Simulation summary

Q: What does ωB97M-V//ωB97X-D3(BJ) give for gaseous IrCl4 (name: iridium tetrachloride)?
A: The change in the cation's energy on relaxing from the neutral's geometry is -1.49 eV and the change in the anion's energy on relaxing from the neutral's geometry is -0.14 eV.

Task: estimate the r²SCAN on a learned potential's geometries result for one additional C atom incorporated in an amorphous TaN matrix (averaged over cells) (remark: a learned potential made the glass; too high, as those sites weren't relaxed in DFT).
Answer: median energy of its other sites above the most stable 3.35 eV

Task: estimate the LAK on r²SCAN geometries result for a Ga atom (bonded to 4 O; 3.80 Å from the defect) at an O vacancy holding one H (charge -1; as H on metal; the missing O was bonded to 2 Ga and 1 Zn; nearest metals Ga at 1.4 Å, Zn at 1.5 Å, Ga at 2.1 Å, Zn at 3.1 Å and Ga at 3.3 Å) in gallium zinc oxide (amorphous, 2 Ga per 1 Zn) (remark: such values missed their lab check; a learned potential made the glass; metals trap two of the electrons, and in HSE06 such forms are almost never as stable as charge +1).
Answer: quadrupole coupling C_Q of ⁷¹Ga -8.4 MHz

Q: What does r²SCAN on r²SCAN+rVV10 geometries give for a Cl atom (bonded to 3 Ru of the surface; one of 3 alike) of reacted Si2Cl6 (split into ClSi (on Ru), 3 × Cl (on Ru) and Cl2Si (on Ru)) on bare Ru(0001) (coverage 0.99 per nm²) (remark: other products may be lower)?
A: The Bader charge of Cl (ground state) is -0.45 e, the Bader charge of Cl (with the core hole, counting its charge) is -0.02 e, the adsorbate's gain of Bader electrons with the core hole (which overstates the charge transfer) is 0.71 and the range of the initial-state Cl 2p3/2 shifts over the like atoms (highest less lowest) is 0.36 eV.

Task: estimate the transition-state theory on HSE06-D3(BJ)//r²SCAN+rVV10 with a ωB97M-V cluster correction result for the etch step (*Ge)(*GeH)2GeH + HF(g) + NH3(g) → (*Ge)(*GeH)2GeF + H2(g) + NH3(g) (HF replacing H, with NH3 as the proton's relay) on Ge(110) surface with each topmost Ge atom bonded to one H atom (cell area 1.36 nm²) (remark: r2SCAN+rVV10 missed its lab check on barriers).
Answer: log10 of the rate constant of crossing the barrier in s⁻¹ (from the adsorbed state, 25 °C) -15.1, log10 of the rate constant of crossing the barrier in s⁻¹ (from the adsorbed state, 250 °C) -3.7 and log10 of the rate constant of crossing the barrier in s⁻¹ (from the adsorbed state, 600 °C) 2.4

Task: estimate the r2SCAN result for an O atom (bonded to 2 In and 1 Ga; 3.09 Å from the defect) at interstitial H (charge +1; as a hydroxyl; nearest metals In at 2.5 Å, In at 2.6 Å, In at 2.7 Å, In at 2.9 Å and In at 3.1 Å) in a-In–Ga–Zn–O with cation ratio In:Ga:Zn = 10:1:1 (remark: not checked against measurements; a learned potential made the glass; includes a lasting rearrangement of the glass; without the cell's charged background, about 0.2 eV higher per unit of positive charge; with the core hole its sign may differ).
Answer: initial-state O 1s binding-energy shift (relative to its element's mean in the defect-free film) -0.12 eV and initial-state O 1s binding-energy shift (relative to the same atom without the defect) 0.02 eV

Q: What does rev-vdW-DF2 give for splitting of SiHOH* into co-products OH* and SiH* on the (110) face of molybdenum (remark: not checked against measurements)?
A: The reaction energy (each species adsorbed separately) is -0.31 eV.

Task: estimate the r²SCAN+rVV10 result for the reaction Hf(NMe2)4 → C8H23HfN4* + H* (by C-H scission; Hf(NMe2)4 = tetrakis(dimethylamido)hafnium) on clean NiAl(110) surface (surface cell area 0.92 nm²) (remark: crowded by its periodic images).
Answer: Bader charge of the reacting Al atom at the transition state 1.90 e, Bader charge of the reacting C atom at the transition state 0.17 e and Bader charge of the reacting H atom at the transition state -0.22 e

Task: estimate the r2SCAN result for an O atom (bonded to 2 In and 1 Ga; to 2 In, 1 Ga and 1 Zn without the defect; 3.18 Å from the defect) at an O vacancy holding one H (charge +1; as H on metal; the missing O was bonded to 1 In and 3 Zn; nearest metals Zn at 1.9 Å, In at 1.9 Å, Zn at 2.0 Å, Zn at 3.1 Å and Zn at 3.2 Å) in InGaZnO4 in a low-density amorphous state at 4.75 g/cm³ (remark: such values missed their lab check; a learned potential made the glass).
Answer: quadrupole coupling C_Q of ¹⁷O 4.60 MHz and field-gradient asymmetry η 0.32

Task: estimate the scalar-relativistic CCSD(T) result for a two-atom system of uncharged Na and Rh in free space (lowest electronic state found, head-on collision, vs. center-of-mass energy) (remark: not checked against measurements).
Answer: distance of closest approach (at 1000 eV) 0.4947 Å and distance of closest approach (at 3000 eV) 0.3266 Å

Q: What does a collision-limit estimate on ωB97M-V//PBE0-D3(BJ) give for the gas-phase reaction HfBr4 → HfBr3 + Br (remark: not checked against measurements)?
A: The log10 of an upper bound on the high-pressure rate constant in s⁻¹ (200 °C) is -29.1, the log10 of an upper bound on the high-pressure rate constant in s⁻¹ (300 °C) is -21.0 and the log10 of an upper bound on the high-pressure rate constant in s⁻¹ (400 °C) is -15.3.

Q: What does transition-state theory on r²SCAN+rVV10 give for one H2 molecule in carbon-doped oxide (SiCOH) with one CH3 per Si (amorphous Si22C22O33H66 model) (single-cell bottleneck, center-to-nearest-atom distance 1.74 Å in the pristine glass, closest gas–glass approach 2.20 Å between H and H) (remark: not checked against measurements; the glass is a bond-switching model; uncertain by an order of magnitude or more; a real film may be far more permeable)?
A: The log10 of the permeability in mol/(m s Pa) (that cell's, dilute gas, 25 °C) is -14.1, the log10 of the permeability in mol/(m s Pa) (that cell's, dilute gas, 200 °C) is -13.3 and the log10 of the permeability in mol/(m s Pa) (that cell's, dilute gas, 400 °C) is -12.8.

Q: What does r2SCAN give for Ga-site Mn in wurtzite GaN (-1 charge state with 5 unpaired e⁻)?
A: The distance from Mn to N (the 4 nearest N) is 2.06 Å and the stretching force constant between Mn and N (the 4 nearest N) is 6.3 eV/Å².

Task: estimate the r2SCAN result for Rh (space group Fm-3m) (tensile axis ∥ [110], all other σij = 0).
Answer: Young's modulus (at small strain) 432 GPa

Q: What does scalar-relativistic r²SCAN give for a two-atom system of uncharged In and Sn in free space (lowest electronic state found, relative to the separated-atom limit) (remark: not checked against measurements)?
A: The interaction energy (1.4 Å apart) is 48.48 eV, the interaction energy (1.5 Å apart) is 31.47 eV, the interaction energy (1.6 Å apart) is 20.38 eV, the interaction energy (1.8 Å apart) is 8.155 eV, the interaction energy (2 Å apart) is 2.632 eV and the interaction energy (2.2 Å apart) is -0.029 eV.

Q: What does r2SCAN give for an In atom (bonded to 6 O; 3.96 Å from the defect) at an O vacancy holding one H (charge -1; as H on metal; the missing O was bonded to 4 In; nearest metals In at 1.9 Å, In at 2.2 Å, In at 2.3 Å, In at 2.7 Å and Zn at 2.9 Å) in indium zinc oxide (amorphous, 1 In per 2 Zn) (remark: not checked against measurements; a learned potential made the glass; it may ionize in a larger cell; metals trap two of the electrons, and in HSE06 such forms are almost never as stable as charge +1; without the cell's charged background, about 0.2 eV higher per unit of positive charge; with the core hole its sign may differ)?
A: The initial-state In 1s binding-energy shift (relative to its element's mean in the defect-free film) is -0.43 eV and the initial-state In 1s binding-energy shift (relative to the same atom without the defect) is -0.10 eV.